Computed values

Task: estimate the r2SCAN with spin–orbit coupling result for CsAgSiO3 in C2/m.
Answer: valence-band spin splitting 0.00 meV, spin-splitting parameter α of the valence band 0.00 eV Å, conduction-electron spin splitting 0.00 meV and spin-splitting strength α in the conduction band 0.00 eV Å

Task: estimate the r2SCAN with spin–orbit coupling result for Tl4Mg3Cl10 in I4/mmm.
Answer: valence-band spin splitting 0.00 meV, spin-splitting parameter α of the valence band 0.00 eV Å, conduction-electron spin splitting 0.00 meV and spin-splitting strength α in the conduction band 0.00 eV Å